| crystal | space group | functional | result |
|---|---|---|---|
| Na3Sn5 | I4/mmm | DFT-r2SCAN | ρ 5.32 g/cm3; cohesive energy 2.57 eV atom⁻¹; total DOS at the Fermi energy 0.43 per eV per atom |
| tetragonal SnFeO2F2 | I4_1md, tetragonal | r2SCAN+U | ρ 5.53 g/cm3 |
| tetragonal Be2BaN2 | I4/mcm, tetragonal | r2SCAN+rVV10 | ρ 4.57 g/cm3; decomposition energy (negative if stable) -108 meV per atom; cohesive energy 5.11 eV atom⁻¹ |
| orthorhombic Pd4Eu3Si4 | Immm, orthorhombic | DFT-r2SCAN | ρ 7.53 g/cm3; decomposition energy (negative if stable) 0 meV per atom; cohesive energy 4.63 eV atom⁻¹; total DOS at the Fermi energy 0.73 per eV per atom |
| monoclinic ReTiCa2O6 | P2_1/c, monoclinic | r2SCAN+U | ρ 5.94 g/cm3 |
| tetragonal GaMn6LuSi5 | P4mm, tetragonal | DFT-r2SCAN | ρ 6.74 g/cm3; decomposition energy (negative if stable) 89 meV per atom; cohesive energy 4.18 eV atom⁻¹; total DOS at the Fermi energy 0.45 per eV per atom |
| filled skutterudite Ru4YP12 | - | DFT-r2SCAN | ρ 5.50 g/cm3; decomposition energy (negative if stable) 50 meV per atom; cohesive energy 4.83 eV atom⁻¹; total DOS at the Fermi energy 0.24 per eV per atom |
| triclinic V2DyCaO6 | P-1, triclinic | r2SCAN+U | ρ 6.05 g/cm3; decomposition energy (negative if stable) -11 meV per atom |
| BaCoN | P4/mmm | r2SCAN+rVV10 | ρ 5.96 g/cm3; decomposition energy (negative if stable) -47 meV per atom; cohesive energy 4.57 eV atom⁻¹ |
| tetragonal VOBrF | P4mm, tetragonal | r2SCAN+U | ρ 3.57 g/cm3; decomposition energy (negative if stable) 29 meV per atom |
| tetragonal LiZnPS4 (lithium zinc thiophosphate) | I-4, tetragonal | r2SCAN+rVV10 | ρ 2.79 g/cm3; decomposition energy (negative if stable) 12 meV per atom; cohesive energy 3.51 eV atom⁻¹ |
| triclinic MoMnCl6 | P1, triclinic | r2SCAN+U | ρ 2.86 g/cm3; decomposition energy (negative if stable) -2 meV per atom |
| orthorhombic Hf2SrSe4 | Cmcm, orthorhombic | r2SCAN+rVV10 | ρ 7.54 g/cm3; decomposition energy (negative if stable) 104 meV per atom; cohesive energy 5.37 eV atom⁻¹; total DOS at the Fermi energy 0.32 per eV per atom |
| cubic Pt5Tm | F-43m, cubic | DFT-r2SCAN | ρ 18.48 g/cm3; decomposition energy (negative if stable) 95 meV per atom; total DOS at the Fermi energy 0.81 per eV per atom |
| cubic TlLi3 | Fm-3m, cubic | DFT-PBE | ρ 5.03 g/cm3; decomposition energy (negative if stable) -11 meV per atom; cohesive energy 1.94 eV atom⁻¹; total DOS at the Fermi energy 0.39 per eV per atom |
| cubic La3Cs3Sb4 | I-43d, cubic | r2SCAN+rVV10 | ρ 5.17 g/cm3; decomposition energy (negative if stable) 463 meV per atom; cohesive energy 3.30 eV atom⁻¹ |